{"compound": "gaseous BH2(NCO)", "system": "name: (isocyanato)borane", "method": "CCSD(T)//ωB97X-D3(BJ)", "remark": "not checked against measurements", "IP_vert [eV]": 11.13, "adiabatic ionization energy [eV]": 10.78, "adiabatic electron affinity (AEA) [eV]": 0.24, "VDE (anion) [eV]": 0.32}
{"compound": "amorphous mixed oxide of indium, gallium and zinc in the atomic proportions 1:1:4", "system": "O atom (bonded to 2 Ga and 1 Zn; 2.73 Å from the defect) at an O vacancy holding two H (charge 0; as two H on metals; the missing O was bonded to 2 Ga and 1 Zn; nearest metals Zn at 1.9 Å, Ga at 1.9 Å, Ga at 2.1 Å, Ga at 3.0 Å and Ga at 3.1 Å)", "method": "HSE06 on r2SCAN geometries", "remark": "such values missed their lab check; a learned potential made the glass; includes a lasting rearrangement of the glass", "¹⁷O C_Q [MHz]": 5.69}
{"compound": "gaseous TaH⁺", "system": "quartet, cation of: tantalum monohydride", "method": "ωB97X-D3(BJ)", "d(Ta–H) [Å]": 1.733}
{"compound": "CdTiO3 perovskite", "system": "stress-free, space group Pna21, pseudocubic axes a ≤ b ≤ c", "method": "GGA-PBEsol", "remark": "the same calculation in r2SCAN+rVV10 missed its lab check; the cell is polar, so this may be a frozen ferroelectric's response", "wavenumber of the soft transverse optical phonon polarised along a [cm-1]": 83, "soft-mode frequency along the b axis [cm-1]": 83, "soft-mode frequency (E ∥ c) [cm-1]": 102, "soft-mode fraction of the ionic dielectric constant along a": 0.14, "soft-mode fraction of the ionic dielectric constant along b": 0.14, "soft-mode share of the c-axis lattice permittivity": 0.25}
{"compound": "the gas-phase dissociative ionization e⁻ + Mo(NtBu)H2 → Mo(NtBu)H + H⁺ + 2 e⁻", "method": "CCSD(T)//ωB97X-D3(BJ)", "remark": "not checked against measurements; some of this molecule's thresholds have a large triples correction", "thermochemical threshold Eth(0 K) [eV]": 16.41}
{"compound": "cubic yttrium sesquioxide", "system": "vacancy–nitrogen defect pair (VO–NO), ground-state structure at each charge state q", "method": "DD-r2SCAN", "remark": "not checked against measurements", "Ω_rel for q = +1 with EF at the valence-band maximum [Å3]": 4.1, "Ω_rel for q = +1 with EF at the conduction-band minimum [Å3]": 8.8, "lowest (most negative or least positive) strain derivative of the formation energy among defect orientations, (001) biaxial tension, charge state +1, Fermi level at the valence band maximum [meV/%]": -62, "(dE_f/dε_∥)_max over orientations, (001) biaxial strain, tension positive, q = +1, EF = E_VBM [meV/%]": 1, "rate of change of the formation energy with uniaxial-stress tensile strain along [110], q = +1, Fermi energy at the valence band edge, lowest value over orientations [meV/%]": -48, "formation energy change per unit tensile strain under [110] uniaxial stress, highest value over orientations, q = +1, EF at the valence band maximum [meV/%]": 34}
{"compound": "amorphous mixed oxide of indium, gallium and zinc in the atomic proportions 3:2:1", "system": "O atom (bonded to 1 In, 2 Ga and 1 Zn; to 2 Ga and 1 Zn without the defect; 3.49 Å from the defect) at an O vacancy (charge +2; the missing O was bonded to 2 In, 1 Ga and 1 Zn; nearest metals Zn at 2.5 Å, In at 2.8 Å, Ga at 2.8 Å, In at 3.3 Å and In at 3.5 Å)", "method": "HSE06 on r2SCAN geometries", "remark": "such values missed their lab check; a learned potential made the glass; includes a lasting rearrangement of the glass", "¹⁷O C_Q [MHz]": 1.40}
{"compound": "decomposition of adsorbed CHCCHCCCHCO to adsorbed CHCCHCCCH and adsorbed CO on the Ru(10-11) surface", "method": "harmonic transition-state theory on rev-vdW-DF2", "remark": "this method missed its lab check on barriers", "log10 k_fwd (s⁻¹) at 200 °C": 2.7, "log10 k_fwd (s⁻¹) at 300 °C": 4.6, "log10 k_fwd (s⁻¹) at 400 °C": 5.9, "log10 of the site-normalized backward rate constant in s⁻¹ at unit coverages, 300 °C": -0.2}
{"compound": "Al(CH2CHCH2)Cl2 on the mixed aluminum/rhodium-terminated RhAl (110) surface", "method": "rev-vdW-DF2", "nearest surface Rh distance from adsorbate Al [Å]": 2.49, "shortest Al_ads–Al_surf distance [Å]": 2.86, "nearest surface Rh distance from adsorbate C [Å]": 2.24, "nearest surface Rh distance from adsorbate Cl [Å]": 2.54, "maximum C-C bond length within the adsorbate [Å]": 1.50, "Al–C bond length in the adsorbate [Å]": 2.05}
{"compound": "Ca-doped SrTiO3 perovskite (4 Ca replacing Sr per 8 f.u.)", "system": "one quasi-random cell, (001) film at -3% biaxial strain, space group P42mc", "method": "r2SCAN+rVV10", "remark": "not checked against measurements; for one orientation of the dopants", "average in-plane stress (tensile positive) [GPa]": -6.1}
{"compound": "AlH2(N(CH3)3) adsorbed on Al-terminated θ-CuAl2(001)", "method": "rev-vdW-DF2", "nearest surface Cu distance from adsorbate Al [Å]": 2.58, "shortest Al_ads–Al_surf distance [Å]": 2.69, "nearest surface Al distance from adsorbate H [Å]": 1.76, "Al–N bond length in the adsorbate [Å]": 2.12, "C–N bond length in the adsorbate [Å]": 1.48, "longest aluminum-hydrogen bond length in the adsorbate [Å]": 1.80}
{"compound": "ionizing electron–SiCl3(NSi2H6) collision in the gas phase that yields the SiCl3 cation, a neutral NSi2H6 fragment and 2 free electrons", "method": "ωB97M-V//ωB97X-D3(BJ)", "remark": "not checked against measurements", "thermochemical threshold Eth(0 K) [eV]": 12.76}
{"compound": "Fe–Cd pair (neutral atoms, isolated)", "system": "ΔE = E_pair − ΣE_atom, lowest electronic state identified", "method": "scalar-relativistic Hartree-Fock", "remark": "not checked against measurements", "interatomic potential energy U(r) at r = 0.3 Å [eV]": 7991.9, "interatomic potential energy U(r) at r = 0.35 Å [eV]": 5376.8, "interatomic potential energy U(r) at r = 0.4 Å [eV]": 3746.1, "interatomic potential energy U(r) at r = 0.45 Å [eV]": 2700.0, "interatomic potential energy U(r) at r = 0.5 Å [eV]": 1988.7, "interatomic potential energy U(r) at r = 0.6 Å [eV]": 1056.4}
{"compound": "indium gallium zinc oxide", "space_group": "P2/m", "system": "vacancy–aluminum defect pair (VZn–AlGa), Ga and Zn ordered in rows, charge -1, spin 1/2, about C1 symmetry, nucleus: Zn with 4 O at 1.97 to 1.99 Å, 1.99 Å from the atom with the most spin", "method": "PBEsol on HSE06 geometries", "remark": "this charge is never the stable one", "CQ(⁶⁷Zn) [MHz]": 7.79, "Voronoi spin population of the atom [electrons]": 0.010}
{"compound": "tetragonal (P42/nmc) Hf0.5Zr0.5O2 with Ca on 6.25% of the cation sites and compensating vacancies on 3.12% of the O sites", "system": "stress-free, one quasi-random Hf15Zr15Ca2O62 cell", "method": "r2SCAN+rVV10", "remark": "the tetragonal cell is distorted, and is tetragonal only on average", "effective CN of Ca": 6.7, "average first-shell bond length of Ca [Å]": 2.360, "effective CN of Hf": 6.6, "average first-shell bond length of Hf [Å]": 2.126, "effective CN of Zr": 6.8, "average first-shell bond length of Zr [Å]": 2.158}
{"compound": "clean (110) facet of W", "system": "reaction MoF6 → MoF5* + F* at a full inhibitor layer of acetic acid (bound by AcOH → C2H3O2* + ½ H2; 7.4 per nm²), less one molecule per cell,, slab cell with a surface area of 1.48 nm²", "method": "optB88-vdW//r2SCAN+rVV10", "remark": "not checked against measurements; a product has no bond to the surface, and might desorb", "ΔE_rxn (separated reactants → adsorbed products) [eV]": -2.03}